Compound & Space group & Method & Result \\
\hline
Al$_{4}$Fe$_{5}$Ce & R$\bar{3}$m & DFT (PBE) & cell volume per atom 12.9 A^3/atom \\
tetragonal ZnIn$_{2}$S$_{4}$ (zinc indium sulfide) & I-4 & r2SCAN+rVV10 & heat of formation -0.81 eV/atom \\
hexagonal EuNbVB$_{6}$ (europium niobium vanadium boride) & P6mm & DFT (r2SCAN) & bulk modulus B 221 GPa \\
tetragonal TbMnO$_{4}$ (terbium manganese oxide) & I4$_{1}$/amd & r2SCAN+U & heat of formation -2.55 eV/atom \\
tetragonal Cs$_{2}$TeCl$_{4}$F$_{2}$ & I4/mmm & r2SCAN+rVV10 & heat of formation -1.93 eV/atom \\
orthorhombic MgGeP$_{2}$ & Pmc2$_{1}$ & hybrid DFT (HSE06) & heat of formation -0.35 eV/atom \\
triclinic TlThF$_{5}$ (thallium thorium fluoride) & P-1 & hybrid DFT (HSE06) & computed bandgap 5.74 eV \\
Mg2RuAg & Fm-3m & DFT (r2SCAN) & magnetic moment 0.00 Bohr magnetons per atom \\